When Rb3BaSbTe (P-6m2) is calculated with hybrid DFT (HSE06), the calculated E_gap is 1.52 eV.
When TeS (P3221) is calculated with r2SCAN, averaged at 300 K, the average hole effective mass is 0.73 m₀.